formula; symmetry; case; theory; result
CuInTe2; I-42d; Zr substituting for In, 1 in 10; HSE06; "theoretical energy of the lowest unoccupied state relative to the highest occupied state 0.695 eV; total magnetization of the cell 1 Bohr magnetons"
hexagonal ZnMg2BN3; P63/mmc; lithium dopant on a zinc site, on 1 of 6 sublattice sites; r²SCAN+rVV10; theoretical energy of the lowest unoccupied state relative to the highest occupied state 0.000 eV
MgCd3Se2Te2; Cmm2; Bi substituting for Te, 1 in 8; DD-r²SCANH; "theoretical energy of the lowest unoccupied state relative to the highest occupied state 1.034 eV; total magnetization of the cell 1 Bohr magnetons; highest spin magnetic moment among all atomic sites 0.299 Bohr magnetons"
trigonal Bi2STeCl2; P3m1; antimony dopant on a tellurium site, 25% Sb doping; LDA; theoretical energy of the lowest unoccupied state relative to the highest occupied state 0.000 eV